Simulation summary

diffusion of Ni along the fcc Rh Σ5 (310)[001] symmetric tilt GB by RPBE (remark: the same calculation in r2SCAN missed its lab check) => Q ∥ [001] (incl. any defect formation) 1.31 eV
silicon diffusion along the Σ11 (113)[1$\bar{1}$0] symmetric tilt grain boundary in face-centered cubic copper by RPBE (remark: the same calculation in r2SCAN missed its lab check) => Q ∥ [1$\bar{1}$0] (incl. any defect formation) 1.15 eV, Q ∥ [33$\bar{2}$] (incl. any defect formation) 1.46 eV, change in diffusion activation energy from bulk to boundary (direction of lowest activation energy) -0.41 eV, lowest grain-boundary diffusion activation energy relative to bulk, including the segregation energy -0.47 eV